Calculated properties

With LAK on r2SCAN geometries, we obtain for a Zn atom (bonded to 4 O at 1.93 to 2.12 Å) in a-InZnO (In:Zn = 1:5) (melt-quench model no. 4, without defects) (remark: such values missed their lab check; a learned potential made the glass) a zinc-67 quadrupolar coupling C_Q of 21.9 MHz.
With LAK on r2SCAN geometries, we obtain for a Zn atom (bonded to 6 O; 3.81 Å from the defect) at an O vacancy (charge 0; the missing O was bonded to 2 Ga and 2 Zn; nearest metals Ga at 1.2 Å, Ga at 1.6 Å, Zn at 2.4 Å, Zn at 2.4 Å and Zn at 3.4 Å) in a-GaZnO (Ga:Zn = 1:1) (remark: such values missed their lab check; a learned potential made the glass) a zinc-67 quadrupolar coupling C_Q of 15.6 MHz.
With HSE06 on r2SCAN geometries, we obtain for a Zn atom (bonded to 4 O; 3.08 Å from the defect) at interstitial H (charge -1; as H on metal; nearest metals Zn at 1.6 Å, Zn at 1.7 Å, In at 2.9 Å, In at 2.9 Å and Zn at 3.0 Å) in amorphous In-Ga-Zn-O (In:Ga:Zn = 1:1:4) (remark: such values missed their lab check; a learned potential made the glass; usually not the lowest form at this charge) a zinc-67 quadrupolar coupling C_Q of -11.0 MHz.
Calculations on a Zn atom (bonded to 4 O; 3.37 Å from the defect) at an O vacancy holding one H (charge -1; as H on metal; the missing O was bonded to 3 In and 1 Zn; nearest metals In at 2.2 Å, In at 2.2 Å, Zn at 2.3 Å, In at 2.3 Å and In at 3.1 Å) in a-InZnO (In:Zn = 1:2) with DFT-r2SCAN (remark: such values missed their lab check; a learned potential made the glass; it may ionize in a larger cell; metals trap two of the electrons, and in HSE06 such forms are almost never as stable as charge +1) yield a zinc-67 quadrupolar coupling C_Q of 25.4 MHz and a η (EFG) of 0.46.
With r2SCAN with semicore states, we obtain for a Zn atom (bonded to 4 O at 1.91 to 2.28 Å) in a-GaZnO (Ga:Zn = 1:5) (melt-quench model no. 6, without defects) (remark: such values missed their lab check; a learned potential made the glass) a zinc-67 quadrupolar coupling C_Q of 30.5 MHz.
With HSE06 on r2SCAN geometries, we obtain for a Zn atom (bonded to 4 O; 3.81 Å from the defect) at an O vacancy holding one H (charge -1; as H on metal; the missing O was bonded to 4 Zn; nearest metals Zn at 1.8 Å, Zn at 1.8 Å, Zn at 2.0 Å, Zn at 2.2 Å and Ga at 3.1 Å) in a-GaZnO (Ga:Zn = 1:2) (remark: such values missed their lab check; a learned potential made the glass; it may ionize in a larger cell; metals trap two of the electrons, and in HSE06 such forms are almost never as stable as charge +1) a zinc-67 quadrupolar coupling C_Q of -4.4 MHz.
Calculations on a Zn atom (bonded to 5 O; 3.58 Å from the defect) at an O vacancy holding one H (charge -1; as H on metal; the missing O was bonded to 1 In and 3 Zn; nearest metals In at 1.5 Å, Zn at 1.8 Å, Zn at 1.9 Å, Zn at 2.2 Å and In at 3.3 Å) in amorphous In-Zn oxide (In:Zn = 1:3) with DFT-r2SCAN (remark: such values missed their lab check; a learned potential made the glass; it may ionize in a larger cell; metals trap two of the electrons, and in HSE06 such forms are almost never as stable as charge +1) yield a zinc-67 quadrupolar coupling C_Q of -12.1 MHz and a η (EFG) of 0.18.
With LAK on r2SCAN geometries, we obtain for a Zn atom (bonded to 4 O at 1.93 to 1.98 Å) in amorphous In-Ga-Zn-O (In:Ga:Zn = 1:3:6) (melt-quench model no. 6, without defects) (remark: such values missed their lab check; a learned potential made the glass) a zinc-67 quadrupolar coupling C_Q of -15.9 MHz.
Calculations on a Zn atom (bonded to 4 O; 3.57 Å from the defect) at interstitial H (charge -1; as H on metal; nearest metals Zn at 1.8 Å, In at 2.0 Å, Zn at 2.0 Å, Ga at 3.1 Å and Zn at 3.6 Å) in amorphous In-Ga-Zn-O (In:Ga:Zn = 1:3:2) with LAK on r2SCAN geometries (remark: such values missed their lab check; a learned potential made the glass; usually not the lowest form at this charge; includes a lasting rearrangement of the glass) yield a zinc-67 quadrupolar coupling C_Q of 26.6 MHz.
Calculations on a Zn atom (bonded to 4 O; 3.44 Å from the defect) (the lower in coupling of 2 such) at interstitial H (charge -1; as H on metal; nearest metals Ga at 1.6 Å, In at 2.1 Å, Zn at 2.9 Å, Zn at 3.4 Å and Zn at 3.4 Å) in amorphous In-Ga-Zn oxide (In:Ga:Zn = 1:2:1) with DFT-r2SCAN (remark: such values missed their lab check; a learned potential made the glass; usually not the lowest form at this charge; includes a lasting rearrangement of the glass) yield a zinc-67 quadrupolar coupling C_Q of -32.6 MHz and a η (EFG) of 0.71.
Calculations on a Zn atom (bonded to 4 O at 1.93 to 2.08 Å) in amorphous In-Ga-Zn-O (In:Ga:Zn = 2:1:3) (melt-quench model no. 7, without defects) with r2SCAN with semicore states (remark: such values missed their lab check; a learned potential made the glass) yield a zinc-67 quadrupolar coupling C_Q of 26.6 MHz.